Simulation summary

formula & case & theory & remark & shortest bond length Ni-Si [Å] & longest bond length Ni-Si [Å] & bond length Ni-Ga (to the adsorbate) [Å] \\
\hline
clean NiSi(010) surface (indexed in Pnma with b as the shortest axis) & surface Ni atom (bonded to 5 Si, and to Ga of the adsorbate; 0.1 Å above the adsorbate-free surface's top heavy atom) beside reacted GaMe3 (split into CH3Ga (on Ni and Si) and 2 × CH3 (on Si)), adsorption density 0.89 nm⁻² & r²SCAN+rVV10 & the thin slab distorts; the surface is metastable, as it has a lower form; other products may be lower & 2.27 & 2.44 & 2.71 \\